Calculations on KMnO4 [Pnma, no. 62] with HSE06 yield a theoretical bandgap energy of 3.32 eV.
Calculations on Ba3Au2O6 [Pmmm, no. 47] with r2SCAN+rVV10 yield a volume of 17.9 A^3/atom.